Simulation summary

r2SCAN meta-GGA run on Zn2PI in P3m1, #156 finished: cell volume per atom = 26.2 Å³ per atom
PET-MAD-S 1.6 (machine-learned potential) run on TaWMo2Ge4Si4 in Imm2, #44 finished: cell volume per atom = 14.4 Å³ per atom